Simulation summary

Task: estimate the PBE+D3(BJ) result for a sheet of ordered MgCl₀.₅Br₁.₅.
Answer: VBM depth below vacuum 7.31 eV

Task: estimate the mBJ result for orthorhombic ordered Mg₀.₈₇₅Zn₀.₁₂₅O (Cmmm, No. 65).
Answer: calculated electronic band gap 5.49 eV

Task: estimate the SCAN result for rhombohedral PdAgAl₄ (R3̄m, No. 166) (at 7.5 GPa).
Answer: density of electronic states g(E) within roughly 0.2 eV on either side of the Fermi level 0.317 states/eV per atom

Q: What does DFT (PBEsol) give for rhombohedral NiAg (R3̄m, No. 166) (uniaxial [0001] strain of +1.5%) (remark: doubtful)?
A: The density of electronic states g(E) within roughly 0.2 eV on either side of the Fermi level is 1.022 states/eV per atom.

Task: estimate the DFT (PBEsol) result for hexagonal Sc₂FeO₃S (P6̄m2, No. 187) (moments aligned ferromagnetically).
Answer: magnetic moment per atom 0.55 μB per atom

Task: estimate the DFT (PBEsol) result for Cu2AuIn (F-43m) (at 4 GPa).
Answer: volume 14.9 Å³ per atom

Task: estimate the MEAM (force field) result for MnFe2Ni5 (C222).
Answer: Hill-averaged shear modulus GH 73.13 GPa, isotropic Young's modulus in the Voigt–Reuss–Hill (VRH) scheme 192.5 GPa, Poisson's ratio (Voigt–Reuss–Hill average) 0.316, polycrystalline longitudinal elastic wave velocity vl 5.701 km/s, transverse sound velocity vt of the polycrystalline aggregate 2.956 km/s and Debye temperature (elastic) 437.6 K

Task: estimate the PET-OMAD-S (machine-learned potential) result for LuLaRu6Si4 (P6/mmm) (remark: without LO-TO splitting).
Answer: highest phonon wavenumber at q = 0 (without LO–TO splitting) 467 1/cm